With DFT-PBEsol, we obtain for the band of the wag of CH2 bonded to C and Ru (mixed with the bend of OH bonded to Si; the lower in wavenumber of 2 such; one mode per cell) at the reacting site after the step O-H* + Ru(EtCp)(dmpd) → O-Ru(dmpd)* + EtCpH (dmpd = 2,4-dimethylpentadienyl) on α-cristobalite SiO₂(101) surface with 4.9 single silanol groups per nm² (1.6 nm² cell) (remark: such values missed their lab check in r2SCAN+rVV10; the product may have lower forms) a harmonic wavenumber of 976 cm-1.